Simulation summary

Q: What does PBE give for antifluorite Ag2Te (space group Fm-3m)?
A: The magnetic moment is 0.00 μB/atom.

Q: What does r2SCAN+rVV10 give for titanium(IV) oxide (space group Pmmn, #59)?
A: The magnetic moment is 0.00 μB/atom.

Q: What does r2SCAN give for RuRhZnSb (space group P4/nmm, #129)?
A: The magnetic moment is 0.00 μB/atom.

Task: estimate the r2SCAN result for Cs3Cr3Hg4Sb5 (space group Amm2, #38).
Answer: magnetic moment 0.00 μB/atom